Simulation summary

BaSrGa2Ge2 [P63/mmc]; r2SCAN; 5d-projected local density of states at the Fermi level per eV per barium atom: 0.65; 4d-projected local density of states at the Fermi level per eV per strontium atom: 0.45; 4s-projected local density of states at the Fermi level per eV per gallium atom: 0.027; 4p-projected local density of states at the Fermi level per eV per gallium atom: 0.26; 4s-projected local density of states at the Fermi level per eV per germanium atom: 0.011; 4p-projected local density of states at the Fermi level per eV per germanium atom: 0.24
In$_{3}$IrLaMg [Pmma, no. 51]; r2SCAN; 5d-projected local density of states at the Fermi level per eV per lanthanum atom: 0.60; 4f-projected local density of states at the Fermi level per eV per lanthanum atom: 0.087; 5d-projected local density of states at the Fermi level per eV per iridium atom: 0.38; 5s-projected local density of states at the Fermi level per eV per indium atom: 0.025; 5p-projected local density of states at the Fermi level per eV per indium atom: 0.38
Au$_{2}$SnTi [P4/mmm, no. 123]; r2SCAN; 5d-projected local density of states at the Fermi level per eV per gold atom: 0.11; 3d-projected local density of states at the Fermi level per eV per titanium atom: 1.28; 5s-projected local density of states at the Fermi level per eV per tin atom: 0.020; 5p-projected local density of states at the Fermi level per eV per tin atom: 0.14
IrNi$_{3}$ [I4/mmm, no. 139]; r2SCAN; 3d-projected local density of states at the Fermi level per eV per nickel atom: 1.10; 5d-projected local density of states at the Fermi level per eV per iridium atom: 0.86
Ba2Mg12In7 [P-3]; r2SCAN; 5d-projected local density of states at the Fermi level per eV per barium atom: 0.55; 5s-projected local density of states at the Fermi level per eV per indium atom: 0.039; 5p-projected local density of states at the Fermi level per eV per indium atom: 0.94
Bi$_{3}$O$_{7}$Rh [C222$_{1}$, no. 20]; r2SCAN; 6s-projected local density of states at the Fermi level per eV per bismuth atom: 0.24; 6p-projected local density of states at the Fermi level per eV per bismuth atom: 0.032; 4d-projected local density of states at the Fermi level per eV per rhodium atom: 1.25; 2p-projected local density of states at the Fermi level per eV per oxygen atom: 0.41
Ag$_{4}$GaZn$_{3}$ [P4/mmm, no. 123]; r2SCAN; 4d-projected local density of states at the Fermi level per eV per silver atom: 0.035; 3d-projected local density of states at the Fermi level per eV per zinc atom: 0.004; 4s-projected local density of states at the Fermi level per eV per gallium atom: 0.11; 4p-projected local density of states at the Fermi level per eV per gallium atom: 0.32
Th2Ni17-type Fe$_{17}$Y$_{2}$; r2SCAN; 4d-projected local density of states at the Fermi level per eV per yttrium atom: 0.47; 3d-projected local density of states at the Fermi level per eV per iron atom: 0.43
MoFe2Pt [I-4m2]; r2SCAN; 4d-projected local density of states at the Fermi level per eV per molybdenum atom: 0.90; 3d-projected local density of states at the Fermi level per eV per iron atom: 0.65; 5d-projected local density of states at the Fermi level per eV per platinum atom: 0.19
S$_{5}$Sn$_{4}$ [I4/m, no. 87]; r2SCAN+rVV10; 5s-projected local density of states at the Fermi level per eV per tin atom: 0.26; 5p-projected local density of states at the Fermi level per eV per tin atom: 0.12; 3p-projected local density of states at the Fermi level per eV per sulfur atom: 0.32
La3Ni7Ag2 [R-3m]; r2SCAN; 5d-projected local density of states at the Fermi level per eV per lanthanum atom: 0.54; 4f-projected local density of states at the Fermi level per eV per lanthanum atom: 0.065; 3d-projected local density of states at the Fermi level per eV per nickel atom: 0.47; 4d-projected local density of states at the Fermi level per eV per silver atom: 0.051
Be$_{2}$Nb$_{2}$Pt [P4/mbm, no. 127]; r2SCAN; 4d-projected local density of states at the Fermi level per eV per niobium atom: 0.75; 5d-projected local density of states at the Fermi level per eV per platinum atom: 0.28
Sc3Pt7Si4 [C2/m]; r2SCAN; 3d-projected local density of states at the Fermi level per eV per scandium atom: 0.57; 5d-projected local density of states at the Fermi level per eV per platinum atom: 0.26; 3p-projected local density of states at the Fermi level per eV per silicon atom: 0.33
AlBaMg$_{3}$ [P2$_{1}$/m, no. 11]; r2SCAN; 5d-projected local density of states at the Fermi level per eV per barium atom: 0.97; 3p-projected local density of states at the Fermi level per eV per aluminum atom: 0.69
C$_{2}$SSc$_{4}$Sn [P-6m2, no. 187]; r2SCAN; 3d-projected local density of states at the Fermi level per eV per scandium atom: 0.28; 5s-projected local density of states at the Fermi level per eV per tin atom: 0.030; 5p-projected local density of states at the Fermi level per eV per tin atom: 0.30; 2p-projected local density of states at the Fermi level per eV per carbon atom: 0.015; 3p-projected local density of states at the Fermi level per eV per sulfur atom: 0.015
CuGe$_{2}$SiSr$_{2}$ [Fmmm, no. 69]; r2SCAN; 4d-projected local density of states at the Fermi level per eV per strontium atom: 0.17; 3d-projected local density of states at the Fermi level per eV per copper atom: 0.038; 4s-projected local density of states at the Fermi level per eV per germanium atom: 0.003; 4p-projected local density of states at the Fermi level per eV per germanium atom: 0.15; 3p-projected local density of states at the Fermi level per eV per silicon atom: 0.13
Ir$_{4}$Nb$_{5}$Ru [P4/mmm, no. 123]; r2SCAN; 4d-projected local density of states at the Fermi level per eV per niobium atom: 0.96; 4d-projected local density of states at the Fermi level per eV per ruthenium atom: 0.99; 5d-projected local density of states at the Fermi level per eV per iridium atom: 0.42
ScZn$_{8}$ [I4/mmm, no. 139]; r2SCAN; 3d-projected local density of states at the Fermi level per eV per scandium atom: 0.86; 3d-projected local density of states at the Fermi level per eV per zinc atom: 0.008
Y6BiAs4 [Cmcm]; r2SCAN+rVV10; 4d-projected local density of states at the Fermi level per eV per yttrium atom: 0.51; 6s-projected local density of states at the Fermi level per eV per bismuth atom: 0.003; 6p-projected local density of states at the Fermi level per eV per bismuth atom: 0.062; 4s-projected local density of states at the Fermi level per eV per arsenic atom: 0.004; 4p-projected local density of states at the Fermi level per eV per arsenic atom: 0.057
Y2Pt2Ag [P4/mbm]; r2SCAN; 4d-projected local density of states at the Fermi level per eV per yttrium atom: 0.73; 5d-projected local density of states at the Fermi level per eV per platinum atom: 0.14; 4d-projected local density of states at the Fermi level per eV per silver atom: 0.033
AgCuY [C2/m, no. 12]; r2SCAN; 4d-projected local density of states at the Fermi level per eV per yttrium atom: 0.75; 3d-projected local density of states at the Fermi level per eV per copper atom: 0.063; 4d-projected local density of states at the Fermi level per eV per silver atom: 0.030
Ga$_{4}$Nb$_{3}$Zr$_{2}$ [P2$_{1}$/c, no. 14]; r2SCAN; 4d-projected local density of states at the Fermi level per eV per zirconium atom: 0.77; 4d-projected local density of states at the Fermi level per eV per niobium atom: 0.87; 4s-projected local density of states at the Fermi level per eV per gallium atom: 0.010; 4p-projected local density of states at the Fermi level per eV per gallium atom: 0.13
PtZn$_{4}$ [Im-3m, no. 229]; r2SCAN; 5d-projected local density of states at the Fermi level per eV per platinum atom: 0.036; 3d-projected local density of states at the Fermi level per eV per zinc atom: 0.00
Cr-Fe-Pt compound CrFePt2 [I-4m2]; r2SCAN; 3d-projected local density of states at the Fermi level per eV per chromium atom: 0.82; 3d-projected local density of states at the Fermi level per eV per iron atom: 0.54; 5d-projected local density of states at the Fermi level per eV per platinum atom: 0.44
GeTa$_{6}$W$_{5}$ [Immm, no. 71]; r2SCAN; 5d-projected local density of states at the Fermi level per eV per tantalum atom: 0.41; 5d-projected local density of states at the Fermi level per eV per tungsten atom: 0.48; 4s-projected local density of states at the Fermi level per eV per germanium atom: 0.041; 4p-projected local density of states at the Fermi level per eV per germanium atom: 0.27
Au$_{4}$In$_{3}$MgSr$_{2}$ [P-4m2, no. 115]; r2SCAN; 4d-projected local density of states at the Fermi level per eV per strontium atom: 0.67; 5d-projected local density of states at the Fermi level per eV per gold atom: 0.094; 5s-projected local density of states at the Fermi level per eV per indium atom: 0.060; 5p-projected local density of states at the Fermi level per eV per indium atom: 0.83
LiO$_{4}$Ru$_{2}$ [Pnma, no. 62]; r2SCAN; 4d-projected local density of states at the Fermi level per eV per ruthenium atom: 0.79; 2p-projected local density of states at the Fermi level per eV per oxygen atom: 0.16
Ba$_{2}$O$_{12}$Pt$_{3}$Rh [R-3m, no. 166]; r2SCAN; 5d-projected local density of states at the Fermi level per eV per barium atom: 0.040; 5d-projected local density of states at the Fermi level per eV per platinum atom: 0.38; 4d-projected local density of states at the Fermi level per eV per rhodium atom: 0.28; 2p-projected local density of states at the Fermi level per eV per oxygen atom: 0.26
AgS$_{4}$Ta$_{2}$ [P3m1, no. 156]; r2SCAN+rVV10; 4d-projected local density of states at the Fermi level per eV per silver atom: 0.020; 5d-projected local density of states at the Fermi level per eV per tantalum atom: 0.90; 3p-projected local density of states at the Fermi level per eV per sulfur atom: 0.12
Al$_{5}$HfPd$_{4}$ [P4/mmm, no. 123]; r2SCAN; 5d-projected local density of states at the Fermi level per eV per hafnium atom: 0.83; 4d-projected local density of states at the Fermi level per eV per palladium atom: 0.20; 3p-projected local density of states at the Fermi level per eV per aluminum atom: 0.28
P$_{3}$Th$_{2}$Y [Immm, no. 71]; r2SCAN; 4d-projected local density of states at the Fermi level per eV per yttrium atom: 0.46; 6d-projected local density of states at the Fermi level per eV per thorium atom: 0.60; 5f-projected local density of states at the Fermi level per eV per thorium atom: 0.30; 3p-projected local density of states at the Fermi level per eV per phosphorus atom: 0.086
NbNi2Rh6 [C2/m]; r2SCAN; 4d-projected local density of states at the Fermi level per eV per niobium atom: 0.43; 3d-projected local density of states at the Fermi level per eV per nickel atom: 1.24; 4d-projected local density of states at the Fermi level per eV per rhodium atom: 1.09